Calculated properties

crystal & case & theory & remark & quadrupole coupling C_Q of ¹⁷O [MHz] \\
\hline
amorphous form of InGaZnO$_4$ & O atom (bonded to 1 In, 1 Ga and 1 Zn; 2.87 Å from the defect) at an O vacancy holding one H (charge -1; as H on metal; the missing O was bonded to 3 In and 1 Ga; nearest metals In at 1.6 Å, In at 1.8 Å, In at 2.2 Å, Zn at 3.5 Å and Ga at 3.6 Å) & LAK on r²SCAN geometries & such values missed their lab check; a learned potential made the glass; metals trap two of the electrons, and in HSE06 such forms are almost never as stable as charge +1 & 3.53 \\